Task: estimate the r2SCAN result for an O vacancy near the interface of amorphous Al2O3 on ZnO(11-20) (2.3 Å into the ZnO from interface 1, at a site bonded to 4 Zn) (remark: one site in one model; the same calculation in HSE06 missed its lab check).
Answer: defect transition level (+2/0) above EV of ZnO 1.23 eV